DFT results

XeF₂ on O-terminated TiN(111), with a full O layer occupying the next N layer's sites, coverage 1.08 per nm², reacted: split into Xe (unbound) and 2 × F (on Ti), 2 Xe-F bonds opened / vdW-DF2 (remark: not checked against measurements; an idealized termination; other products may be lower) / reactive adsorption energy from the gas (negative if exothermic) -8.13 eV
gaseous HfMe(NMe2)2, name: bis(dimethylamido)(methyl)hafnium / B2GP-PLYP-D3(BJ)//ωB97X-D3(BJ) (remark: not checked against measurements) / vertical ionization energy 5.71 eV / adiabatic ionization energy 5.50 eV / vertical electron affinity 0.24 eV / adiabatic electron affinity 0.25 eV / anion vertical detachment energy 0.34 eV